Simulation summary

At the r²SCAN+rVV10 level, SiMe4 adsorbed on Ru(0001), with a quarter layer of O in hcp hollows (2×2) (coverage 0.99 per nm², intact) shows a shortest H(adsorbate)-Ru(surface) bond length of 2.00 Å, a largest Δd(C-H) on adsorption of 0.030 Å and a largest Δd(Si-C) on adsorption of 0.026 Å.